DFT results

crystal & symmetry & system & functional & result \\
\hline
Ti$_3$SiC & No. 62 & - & r2SCAN & average volume per atom 13.4 Å³ per atom \\
NiCoHfSi$_3$ & No. 160 & gold on the nickel site, 1 in 4 & r2SCAN & density of electronic states g(E) within roughly 0.4 eV on either side of the Fermi level 0.352 states/eV per atom \\